DFT results

An interstitial vanadium atom in zinc-blende SiGe (an ordered alloy, net spin 4 μB at charge +1 and 3 μB at charge 0, in a metastable form at charge 0) was studied in DD-r²SCAN (remark: a lower electronic state was found), where its mass-weighted displacement ΔQ between charge states +1 and 0 equals 1.10 amu^½ Å and its largest atom displacement on changing charge state, +1/0 equals 0.06 Å.
Within r²SCAN, an Al atom (bonded to 5 O at 1.78 to 2.09 Å; 2.1 Å from the defect's centre; 3.8 Å into the amorphous Al2O3 from the electrode's outer plane) at interstitial H (2.5 Å into the amorphous Al2O3 from the electrode's outer plane) in a stack of amorphous Al2O3 between TiN(001) electrodes with 5.2 more O per nm² (remark: one small model of the interface; the stack has a lower, rebuilt form) is found to have a net atomic charge of Al from Bader analysis of the ground state of 2.60 e and a change in the atom's electron count on creating its core hole, for bands within about 1 eV of the Fermi level of 0.00.
the reaction Pt(CH3)3(Cp)* → Pt(cyclo[CCHCHCHCH])(CH3)3* + H* on Si-terminated PtSi(011) (axes b < a < c) was studied in optB88-vdW//rev-vdW-DF2 (remark: this method puts whole depositions too far uphill), where its ΔE of reaction with adsorbates at infinite separation equals -1.61 eV.
thermal ALD of Rh on Rh(111) using sequential pulses of Rh(Me-amd)(CO)2, O2 and NH3 (doses: 10 Pa for 2 s then 100 Pa for 10 s then 100 Pa for 10 s, with 5 s purges, Me-amd: N,N'-dimethylacetamidinate) was studied in a mean-field microkinetic model on RPBE//rev-vdW-DF2 (worse than guessing on published processes) (remark: this model missed its lab check; the model has no sink for the precursor's carbon, so any that stays limits growth; unlimited, CVD-like growth from an endless supply of gas), where its net growth per cycle (GPC) of Rh at 100 °C equals 1.3 atoms/nm².